First-principles data

Sr2MoO5 (#12), W substitutional on Mo, 1-in-4 replacement by HSE06 => calculated largest spacing between adjacent energy levels near the Fermi level 3.866 eV, calculated energy gap between occupied and unoccupied states 3.866 eV
ScHf5C6, film, in (010) orientation,, approx. thickness: 10 Å, orientation: {110} (parent cubic basis) by PBEsol => cell length a 5.637 angstrom, cell parameter along the b axis 5.647 angstrom, average distance from each atom to its closest neighbor 2.222 angstrom, thickness d from the bottommost to the topmost atom 8.074 angstrom
Pb2SnSTeSe (#63) by r2SCAN => formation enthalpy -0.47 eV per atom
WCo2Pt (I-4m2), (100) surface, 9.1 Å film by LDA (remark: doubtful: it includes the strain energy of another functional's geometry) => surface energy γ 3.54 J/m2
BaCu2HfSe4 (#23), (0 1 0) surface, film 11.5 angstroms in thickness by HSE06 => electron affinity χ 3.74 eV
NbRhNi (#38), (1 0 0) surface, film 9.6 angstroms in thickness by MS0 => electron work function 4.42 eV
LuPb2 (I4/mmm), (101) surface, 14.5 Å film by r2SCAN => DOS within ~0.2 eV of E_F 0.666 states/eV per atom
W2MoVTe8 (#44), neutral Te self-interstitial, 24-atom simulation cell, with respect to the elemental phases by PET-OMat-S (machine-learned potential) (remark: doubtful: it includes the strain energy of another functional's geometry) => formation enthalpy 2.53 eV